Computed values

formula  space group  functional  mean separation ⟨d⟩ between boron and its 2 closest neighbors [Å]  mean separation ⟨d⟩ between carbon and its 2 closest neighbors [Å]
Ti4B3C  Cm, No. 8  r²SCAN  1.784  1.736